DFT results

TiRuO₃ (R-3, #148), neutral missing Ru atom (v_Ru), 40 atoms per supercell by r²SCAN → mean outward NN displacement Δr around the defect 0.089 angstrom, maximum host-atom displacement Δr_max 0.182 angstrom
Ga₃Al₃PAs₅ (Pmm2, #25), neutral Ga-on-As antisite defect (Ga_As) (next to 4 Al), 24-atom cell, chemical potentials of the pure elements by GGA-PBEsol → E_f 2.81 eV
HfTeSe₄ (P2/m, #10), sheet, 2-layer by r²SCAN+D3(BJ) → ionisation energy 5.77 eV
ditungsten trinitride, S incorporated on the N sublattice (S_N) (3-fold site) in a sheet, on 1 of 21 sublattice sites by GGA-PBEsol → substitution energy -1.66 eV
half-Heusler HfRhAs, neutral missing Hf atom (v_Hf), 24-atom cell, chemical potentials of the pure elements by PET-OMat-S (machine-learned potential) → E_f 3.89 eV
LiYPo2 (R-3m), neutral Y vacancy, 28-atom cell by B3PW91 → theoretical largest energy gap near the Fermi level 1.118 eV, highest spin moment of any atom 0.173 μ_B
Sr₂Pd₄In₃Ga (P-4m2, #115), K incorporated on the Sr sublattice (K_Sr), on 1 of 8 sublattice sites by GGA-PBEsol → substitution energy 1.52 eV
Hf6GeAs2 (P31m), Nb substituting for Hf (12-fold site), 1 in 18 by HSE12s → density of electronic states g(E) within roughly 0.4 eV on either side of the Fermi level 0.406 states/eV per atom
RuCo₂CuAl₄ (P4/mmm, #123) by vdW-DF-cx → density of electronic states g(E) within roughly 0.4 eV on either side of the Fermi level 0.367 states/eV per atom
RuCoCu₂Al₆ (P3m1, #156), neutral Al-on-Ru antisite defect (Al_Ru), 40 atoms per supercell by SCAN+rVV10 → density of electronic states g(E) within roughly 0.4 eV on either side of the Fermi level 0.272 states/eV per atom
SbSe₂ (R-3m, #166), sheet, 2-layer by r²SCAN-L → density of electronic states g(E) within roughly 0.2 eV on either side of the Fermi level 0.678 states/eV per atom
LaO₂ (Immm, #71), (1 0 0) face, thickness t = 11.1 Å by SG4 → E_vac − E_CBM 1.81 eV